| formula | theory | density of states within about 0.2 eV of the Fermi level [states/eV per atom] | mean Fermi velocity [10⁵ m/s] |
|---|---|---|---|
| bcc copper | DFT-PBEsol | 0.322 | 10.57 |